A surface Hf atom (bonded to 6 O, and to N of the adsorbate; 1.1 Å below the adsorbate-free surface's top heavy atom) beside intact adsorbed HNMe2 on bare monoclinic HfO2(-111) (coverage 0.76 per nm²) was studied in r2SCAN ΔSCF on r2SCAN+rVV10 geometries (remark: its lab check passed, but had no case like this; its calibration, in a metal, may not carry over; less sure for a transition metal in a compound), where its Hf 4f7/2 binding energy (referenced to the vacuum level of the adsorbate-free surface, calibrated to one measured line) equals 21.74 eV.

Within r2SCAN ΔSCF on r2SCAN+rVV10 geometries, a Hf atom (in C7H11HfN; bonded to N and 5 C, and to 3 O of the surface) of the adsorbed product of the step O-H* + O-Hf(C5H5)(NMe2)2* → (O)2Hf(C5H5)(NMe2)* + HNMe2 (earlier: HfCp(NMe2)3 binds at O-H and loses NMe2 as HNMe2) on hydroxyl-covered monoclinic ZrO2(001) with a bridging OH density of 7.5 × 10¹⁴ cm⁻² (adsorbate coverage of 0.93 per nm²) (remark: its lab check passed, but had no case like this; its calibration, in a metal, may not carry over; the product may have lower forms; less sure for a transition metal in a compound) is found to have a Hf 4f7/2 binding energy (referenced to the vacuum level of the adsorbate-free surface, calibrated to one measured line) of 21.21 eV.